Calculated properties

compound, space group, system, lab value, theory, remark, result
CoNi7Al8, Pmmm, -1% biaxial strain in the (001) plane, -, DFT (PBE), -, "density of states within about 0.4 eV of the Fermi level 0.463 states/eV per atom; spin polarisation near the Fermi level -1.76 %; largest spin moment on one atom 0.504 μB; energy relative to the unstrained cell 1.191 meV/atom; mean in-plane stress, positive in tension -1.493 GPa"
Mo₂Se₃Te, "P3m1, no. 156", -, -, r²SCAN+rVV10, doubtful: it includes the strain energy of another functional's geometry, energy of formation -0.61 eV per atom
ZnSe, "P6₃mc, no. 186", in the ZnS lattice, "unstrained ZnSe (wurtzite, P63mc): band gap = 2.8 eV (0 K, direct)", PBE0@PBE, -, calculated smallest direct gap 3.681 eV
SnPtS2Se2, -, sheet, -, WC, -, electron affinity 4.71 eV